DFT results

Calculations on lead-site tin (SnPb) in Pb2AgClBr4 (C2/m) (substituted fraction x = 1/6) with LAK yield a computed widest DOS gap near the Fermi level E_F of 2.536 eV and a computed HOMO-LUMO gap of 2.536 eV. With r²SCAN, we obtain for a neutral zirconium interstitial (Zr_i) in Zn3Zr2 (P4/mbm) (30-atom supercell) a largest host-atom relaxation distance of 0.888 angstrom. Calculations on Pt5IrMo2 (Amm2) with OFR2 yield an average DOS within approximately ±0.4 eV of the Fermi level of 0.896 states/eV per atom and a ΔH_mix relative to MoIr3 (P63/mmc) and MoPt3 (P63/mmc) of 32.18 meV/atom. With GGA-PBEsol, we obtain for a neutral barium vacancy (VBa) (12-fold site) in Tm2Ba3O5Cl2 (I4/mmm) (24-atom supercell) an average outward breathing displacement of the defect's nearest neighbours of 0.066 angstrom and a largest host-atom relaxation distance of 0.100 angstrom. Calculations on the InAg3Au(11-20) surface (R3m) (slab thickness = 10.4 Å) with LDA yield a work function Φ of 4.36 eV. With vdW-DF2, we obtain for the PtSr2H6(110) surface (Cmce) (slab thickness = 5.1 Å) an electron affinity χ of 2.42 eV. Calculations on a neutral antimony antisite on the copper site (SbCu) (site 1 of 3) in Cu4Ba2GeSb3 (P-4m2) (vs. pure elements, 30 atoms/cell) with HSE06 (remark: doubtful: it includes the strain energy of another functional's geometry) yield an E_f of 1.62 eV. With TM, we obtain for ThTlAuSe3 (Cmcm) (remark: doubtful: it includes the strain energy of another functional's geometry) a ΔH_f of -1.02 eV/atom.